DFT results

orthorhombic GeF2 (P2_12_12_1, no. 19), (100) biaxial strain, ε = -3%
functional: rev-vdW-DF2
longest distance from F to its first shell of neighbours: 1.921 Å
strain normal to the (100) plane: 5.684 %

orthorhombic Cd3F2Br2Cl2 (Fmmm, no. 69)
functional: PBE
longest distance from F to its first shell of neighbours: 2.155 Å

monoclinic NaCu3F7 (C2/c, no. 15), (010) biaxial strain, ε = -3%
functional: PBE
remark: doubtful
longest distance from F to its first shell of neighbours: 1.943 Å
strain normal to the (010) plane: 3.117 %

orthorhombic NaCoF4 (Cmmm, no. 65)
functional: PBEsol
longest distance from F to its first shell of neighbours: 2.007 Å

orthorhombic CsTlBrF2 (Imm2, no. 44), +1% [001] uniaxial strain
functional: PBE
longest distance from F to its first shell of neighbours: 2.251 Å
mean transverse strain: -0.295 %

KCrF3 (C2/m), -0.8% biaxial strain in the (001) plane
functional: PBE
longest distance from F to its first shell of neighbours: 2.021 Å
strain normal to the (001) plane: 0.927 %

AuO2F6 (P-1), +3% biaxial strain in the (001) plane
functional: r²SCAN+D3(BJ)
longest distance from F to its first shell of neighbours: 1.920 Å
strain normal to the (001) plane: -2.986 %

CsCdF2I (Pmmm)
functional: PBE
longest distance from F to its first shell of neighbours: 2.306 Å

InOF (Fddd), +0.75% biaxial strain in the (010) plane
functional: PBE
longest distance from F to its first shell of neighbours: 2.154 Å
strain normal to the (010) plane: -0.756 %

monoclinic Na3HF2 (C2/m, no. 12), -1.6% [100] uniaxial strain
functional: PBE
longest distance from F to its first shell of neighbours: 2.372 Å
mean transverse strain: 0.345 %

LiAgF2 (Cm), -2.4% uniaxial strain along [100]
functional: PBEsol
longest distance from F to its first shell of neighbours: 2.060 Å
mean transverse strain: 1.100 %

monoclinic Na2CrFeF6 (C2/m, no. 12), (001) biaxial strain, ε = -1%
functional: PBE
longest distance from F to its first shell of neighbours: 2.338 Å
strain normal to the (001) plane: 0.707 %